Calculated properties

## BiBr₃ (space group #58)
r²SCAN+D4 results
density: 5.38 g/cm³
energy above competing phases: 20 meV/atom
observed: BiBr3 (P21/c): density 5720 kg/m³ (298 K)

## K₂SnTe₅ (space group #140)
HSE06 results
theoretical band gap: 1.04 eV

## In2O2ICl (space group Pmm2)
r²SCAN+rVV10 results
volume: 21.8 Å³/atom

## RbCu₂Te₂ (space group #139)
r2SCAN results
phonon-limited resistivity at 300 K along the best direction in r2SCAN: 28.79 μΩ cm
ratio of the highest to the lowest resistivity by direction in r2SCAN: 19.00
phonon-limited resistivity at 77 K by Ziman's formula in r2SCAN: 9.16 μΩ cm
rise of the phonon-limited resistivity with temperature at 300 K in r2SCAN: 0.342 % per K
Drude lifetime of the electrons at 300 K in r2SCAN: 13.1 fs
plasma energy in r2SCAN: 2.98 eV

## SrIrPH (space group #156)
r²SCAN+rVV10 results
volume: 16.8 Å³/atom

## BaNiCuP₂ (space group #119), wavelength: 633, thickness: 10
PBEsol results
least plasma energy over polarisations: 3.32 eV
ratio of the second-greatest to the greatest of the three principal plasma energies: 1
reflectance at 633 nm: 36 %
plasmonic quality −ε1/ε2 at 633 nm: 0.00
lightness L*: 64
redness a*: 3

## D022 VAl3 (space group I4/mmm)
PBE results
volume: 14.8 Å³/atom

## LiPdH (space group #47)
r2SCAN results
theoretical band gap: 0.00 eV

## corundum-type Co₂O₃
r2SCAN results
remark: without LO-TO splitting
highest zone-center phonon frequency: 691 cm-1

## KSnSb (space group #166)
HSE06 results
theoretical least direct gap: 0.89 eV

## Cd₂AlCl₅ (space group #23)
r²SCAN+rVV10 results
formation energy: -1.34 eV/atom

## Sc2AlSi2 (space group Immm)
PBEsol results
net magnetic moment: 0.00 μB/atom

## ordered Sr₀.₅Ca₃.₅Pd (space group #225)
r²SCAN, with faces that a learned potential relaxed and DFT didn't results
formation energy of a 5 nm particle, from slabs that a learned potential relaxed and DFT didn't: -0.124 eV per atom

## LaCuSe₂ (space group #14), temperature: 300
Boltzmann equation in PET-MAD, on a structure that the potential relaxed and DFT didn't results
mean lattice thermal conductivity at 300 K by the Boltzmann equation in a learned potential: 1.49 W/(m K)
lattice thermal conductivity in its best direction at 300 K by the Boltzmann equation in a learned potential: 1.82 W/(m K)
lattice thermal conductivity in its worst direction at 300 K by the Boltzmann equation in a learned potential: 1.13 W/(m K)
ratio of the best direction's lattice thermal conductivity to the worst's at 300 K by the Boltzmann equation in a learned potential: 1.61
mean lattice thermal conductivity with one isotope of each element at 300 K by the Boltzmann equation in a learned potential: 1.49 W/(m K)
mean width of the phonons, as a share of their frequency, at 300 K by the Boltzmann equation in a learned potential: 4.8 %

## ThTiO₄ (space group #141)
r2SCAN results
highest vibration at Γ, without the longitudinal shift: 833 cm⁻¹
strongest Raman line between 120 and 400 cm⁻¹: 356 cm⁻¹
scattering efficiency of the strongest Raman line between 120 and 400 cm⁻¹: 253.3 10⁻⁹ per cm and steradian
scattering efficiency of all the Raman lines between 120 and 400 cm⁻¹, longitudinal ones aside: 456.6 10⁻⁹ per cm and steradian
share of the strongest Raman line between 120 and 400 cm⁻¹ in the spectrum's area: 29 %

## Lu₂PtZn (space group #225)
r2SCAN results
formation energy: -0.89 eV/atom